First-principles data

monoclinic tristrontium uranate in P21/c, monoclinic by r2SCAN meta-GGA -> electrons per atom (filled shells, U 6d) 1.8, band centre from the valence band top (filled shells, U 6d) -2.78 eV, electrons per atom (filled shells, U 5f) 2.4, band centre from the valence band top (filled shells, U 5f) -1.54 eV, electrons per atom (filled shells, O 2p) 4.9, band centre from the valence band top (filled shells, O 2p) -1.58 eV
orthorhombic Sr2InAlTe5 in Cmc21, orthorhombic by r2SCAN+rVV10 -> electron density of states mass 1.7 m_e, effective density of conduction states at 300 K 5.7e+19 per cm³, distance to the next conduction band 0.13 eV, hole mass 1.1 m_e, hole density of states mass 1.8 m_e, effective density of valence states at 300 K 6.1e+19 per cm³
orthorhombic La7BiS5 in Cmcm, orthorhombic by r2SCAN+rVV10 -> nearest neighbours (La–S) 2.86 Å, nearest neighbours (La–Bi) 3.26 Å
Sr3PtIn in C2/m by r2SCAN meta-GGA -> nearest neighbours (Sr–Pt) 2.98 Å, nearest neighbours (In–In) 3.25 Å